| crystal | space group | case | functional | remark | result |
|---|---|---|---|---|---|
| HfO2 in the tetragonal P42/nmc phase with 12.5% aluminum and 6.25% molybdenum substitution on the cation sublattice | - | stress-free, one quasi-random Hf26Al4Mo2O64 cell | LDA | not checked against measurements; the tetragonal cell is distorted, and is tetragonal only on average | ⟨ε∞⟩ 5.20 |
| amorphous gallium-zinc oxide (2:1 Ga:Zn) | - | 24 Zn atoms, defect-free, quenched sample 5 | HSE06 on r²SCAN geometries | such values missed their lab check; a learned potential made the glass | mean absolute ⁶⁷Zn quadrupolar coupling constant C_Q over all sites 24.0 MHz; magnitude of the ⁶⁷Zn quadrupole coupling constant C_Q averaged over the 20 atoms with 4 O nearest neighbors 24.1 MHz; magnitude of the ⁶⁷Zn quadrupole coupling constant C_Q averaged over the 3 atoms with 5 O nearest neighbors 23.8 MHz |
| a-InGaZnO (In:Ga:Zn = 2:1:3) | - | In atom (bonded to 6 O; 2.81 Å from the defect) at interstitial H (charge -1; as a hydroxyl; nearest metals Zn at 2.3 Å, Zn at 2.4 Å, Zn at 2.5 Å, Zn at 2.6 Å and In at 2.8 Å) | HSE06 on r²SCAN geometries | such values missed their lab check, which had only other elements; a learned potential made the glass; metals trap two of the electrons, and in HSE06 such forms are almost never as stable as charge +1; includes a lasting rearrangement of the glass; the sign means little, as η is near 1 | quadrupole coupling constant C_Q of ¹¹⁵In -149 MHz |
| amorphous Al3O3N network | - | reaction Al-N + NH3 → Al-NH2 + H-N of one molecule with one Al-N bond, at one 2.04 Å bond picked for a low transition state, with the attacked Al bonded to 1 O and 3 N, and the leaving N to 4 Al at angles of 107°, 110° and 112° to the bond | r²SCAN on r²SCAN+rVV10 geometries | not checked against measurements; a learned potential made the glass; other bonds change too; the search is unsure in glasses with a metal | relative energy ΔE of the reactant complex (free gas + empty glass = 0) 1.36 eV |
| 5-layer MoSe2 with the layer registry AbA/BcB/CaC/BcB/CaC | - | sites lettered from the bottom, anions in capitals | rev-vdW-DF2 | not checked against measurements; sensitive to the choice of valence shells | out-of-plane distance between the interfacial atomic planes of layers 1 and 2 from the bottom 3.154 Å; out-of-plane distance between the interfacial atomic planes of layers 2 and 3 from the bottom 3.154 Å; out-of-plane distance between the interfacial atomic planes of layers 3 and 4 from the bottom 3.156 Å; out-of-plane distance between the interfacial atomic planes of layers 4 and 5 from the bottom 3.156 Å |
| bare a-Al2O3 surface | - | C atom (bonded to 3 H and N; one of 2 alike) of intact adsorbed HNMe2, coverage 0.90 per nm² | HSE06 ΔSCF on r²SCAN+rVV10 geometries | not checked against measurements; one small patch, and a learned potential made the glass | C 1s core-level shift (CLS) vs. C bonded to 3 H and N in gas-phase HNMe2 0.93 eV |
| 3C-SiC | F-43m | Mn on Si's site, 3C polytype, charge 0, spin 3/2, about Cs symmetry, nucleus: Si with 4 C at 1.85 to 1.89 Å, 3.13 Å from the atom with the most spin | HSE06 | the isotropic part lacks core polarization | isotropic hyperfine constant a(²⁹Si) -13.0 MHz; axial component b of the ²⁹Si hyperfine tensor (A∥ = a + 2b) -0.98 MHz |
| 1T-hafnium disulphide | P-3m1 | Mn_Hf center, in the growth that favours it most, with chemical potentials relative to the elements of -2.13 eV for Mn and -5.01 eV for Hf | r²SCAN+rVV10 with HSE06 band edges | not checked against measurements | formation energy at the VBM for charge state 0 0.58 eV; formation energy at the VBM for charge state -1 1.63 eV; formation energy (EF = Eg/2) 0.58 eV |
| amorphous In-Ga-Zn oxide (In:Ga:Zn = 1:3:6) | - | O atom (of a hydroxyl; neighbours Ga at 1.92 Å (which has 4 O), Zn at 2.05 Å (4 O), Zn at 2.16 Å (4 O); H at 1.005 Å; 1.01 Å from the defect) at an O vacancy holding two H (charge +2; as one H on metal and a hydroxyl; the missing O was bonded to 4 Zn; nearest metals Zn at 1.8 Å, Zn at 2.1 Å, Zn at 2.7 Å, Zn at 2.9 Å and Ga at 3.5 Å) | r²SCAN ΔSCF | a learned potential made the glass; without the cell's charged background, about 0.2 eV higher per unit of positive charge | oxygen 1s core-level binding energy minus its mean value in the film without defects 2.02 eV |
| (CH3)2NNH2 adsorbed on Rh(111) already carrying 3.0 PF3 adsorbates per square nanometre | - | 1.01 nm² cell | rev-vdW-DF2 | - | net atoms-in-molecules (AIM) charge of the adsorbate 0.35 e; work-function difference between the surface with and without the adsorbate -1.08 eV; wavenumber of the stiffest harmonic adsorbate mode 3369 cm⁻¹ |
| zinc-blende ZnSe | F-43m | interstitial H next to interstitial H, charge 0, D2d symmetry | RPBE at r²SCAN's lattice | - | H–H bond length at the defect (64-site supercell, single k-point) 0.749 Å |
| interstitial C near the SiO2 interfaces with the +c and −c polar faces of 4H-SiC (interface model 3) | - | 3.6 Å into the 4H-SiC from interface 2, the C face, (000-1), of 4H-SiC against SiO2, bonded to 1 C + 3 Si at charge +2, bonded to 1 C + 3 Si at charge -2, Fermi level at the VBM of 4H-SiC, against graphite | HISS | one site in one model; not checked against measurements | formation energy (q = +2) 3.34 eV; formation energy (q = +1) 4.32 eV; formation energy (q = 0) 6.15 eV |